Computed values

OsP<sub>2</sub>(101) [Pnnm] covered by Co<sub>2</sub>FeAl(100) [Fm-3m]
functional: r2SCAN+rVV10
remark: this method failed a lab check: work of separation
work of separation: 4.53 J/m²

TiN(001) contact to Si(001) with sulfur substituted for silicon at the interface, 1.35×10¹⁴/cm²
functional: r²SCAN
remark: a lone dopant may differ; an idealized interface; this method failed its lab check
energy relative to the main interface site (in place of Si, in the interior of Si): 3.21 eV
energy relative to the main interface site (in place of Si, in the seventh atomic layer of Si): 3.13 eV
energy relative to the main interface site (in place of Si, in the third atomic layer of Si): 1.88 eV
energy relative to the main interface site (in place of Si, in the first atomic layer of Si): 0.00 eV

Pt<sub>3</sub>In/InAs(110) interface
functional: r2SCAN with HSE06 band edges
remark: this method failed its lab check
electron barrier: -0.33 eV
hole barrier: 0.58 eV

La<sub>3</sub>Cr–amorphous Al<sub>2</sub>O<sub>3</sub> interface
functional: r²SCAN
remark: a learned potential made the glass; this method failed a lab check: effective work function on HfO₂
effective work function: 3.411 eV

Te<sub>2</sub>O<sub>5</sub>(001) [P2<sub>1</sub>] covered by InP(110) [F-43m]
functional: r2SCAN+rVV10
work of separation: 0.85 J/m²
shortest distance across: 1.62 Å
interface dipole: -0.64 eV

AlP(110) [F-43m] covered by OsSi(110) [P2<sub>1</sub>3]
functional: r2SCAN+rVV10
work of separation: 2.12 J/m²
shortest distance across: 2.16 Å
interface dipole: 0.85 eV

VSi<sub>2</sub>/Ge(100) interface
functional: r2SCAN with HSE06 band edges
electron barrier: 0.57 eV
hole barrier: 0.09 eV

RbLaO<sub>2</sub>(10-14) [R-3m]/SiC(110) [F-43m]
functional: r2SCAN+rVV10 with HSE06 band edges
valence offset (film less substrate): 0.24 eV
conduction offset (film less substrate): 2.76 eV

Lu<sub>3</sub>Si<sub>5</sub>/Si(100) interface, with segregated Li
functional: r²SCAN
interface energy: 0.79 J/m²

Pt(111)/ML Bi<sub>2</sub>Se<sub>3</sub> contact
functional: r2SCAN+rVV10
unrelaxed work of separation: 1.183 J/m²
spacing: 2.281 Å
work function of the contact: 5.857 eV
change of vacuum level on adding the sheet: -0.849 eV

a-SiO<sub>2</sub>/largely crystalline HfO<sub>2</sub> stack with a dipole layer of 50% Bi/50% Sn oxide, 3.6×10¹⁴ cations cm⁻²
functional: r2SCAN with HSE06's opening
remark: a learned potential made the glass; this method failed its lab check
theoretical slab gap: 4.204 eV

crystalline TaTiN<sub>2</sub>–amorphous HfO<sub>2</sub> interface, with 4.5 interfacial O atoms per nm²
functional: r²SCAN
remark: a learned potential made the glass
work function of the parted electrode: 6.129 eV